Computed values

[r2SCAN] Cu2ZrTe2Se (C2/m): absorption of a small sphere in water (400 to 700 nm) = 11 μm²/μm³, absorption of a small sphere in water (700 to 1350 nm) = 2.7 μm²/μm³
[r²SCAN+rVV10] La4ZrN4 (R-3m): absorption of a small sphere in water (400 to 700 nm) = 20 μm²/μm³, absorption of a small sphere in water (700 to 1350 nm) = 15 μm²/μm³
[r²SCAN+rVV10] Ba₂Ag₄Bi₃Sb (P4̄m2): absorption of a small sphere in water (400 to 700 nm) = 14 μm²/μm³, absorption of a small sphere in water (700 to 1350 nm) = 9.2 μm²/μm³
[r2SCAN] Y2Hf2Sn2N (I4/mmm): absorption of a small sphere in water (400 to 700 nm) = 18 μm²/μm³, absorption of a small sphere in water (700 to 1350 nm) = 6.6 μm²/μm³